First-principles data

Task: estimate the r2SCAN on HSE06 geometries result for a magnesium–phosphorus defect pair (Mg_{Si}–P_{Si}) in α-quartz SiO2 (P3221, No. 154) (charge 0, spin 1/2, about C1 symmetry, nucleus: O with 1 Si at 1.65 Å and 1 Mg at 1.99 Å, with the most spin) (remark: HSE06, which gave the structure, may spread the hole too far).
Answer: C_Q(¹⁷O) -9.91 MHz and Voronoi spin population of the atom 0.626 electrons